[r2SCAN meta-GGA] Cs3Co4O12 in P-6m2, no. 187: volume = 17 Å³ per atom
[HSE06 hybrid DFT] BeCO3 in P3121: formation energy = -2.0 eV per atom [expt.: BeCO3 (phase not stated): formation enthalpy -1025.1 kJ/mol (298.15 K)]
[r2SCAN meta-GGA] MgAu(CN)3 in C2/m, no. 12: net magnetic moment = 0.0 μB per atom
[PBEsol+DMFT at 600 K] ZnFeMoO4 in Imma, no. 74, double counting: following, kelvin: 600: magnetic ions' share of the states at the poorer edge of that gap = 72 %
[HSE06 hybrid DFT] Si2Te3 in C2/m, no. 12: calculated least direct gap = 2.02 eV [expt.: Si2Te3 (hexagonal, P-31c): band gap 1.89 eV]
[HSE06 hybrid DFT] PtBr2 in P21/c: calculated band gap = 1.8 eV
[HSE06 hybrid DFT] BiBO3 in P21/c, no. 14: calculated band gap = 4.4 eV
[r2SCAN meta-GGA] Mn2TiVO6 in Pc, no. 7: volume = 10 Å³ per atom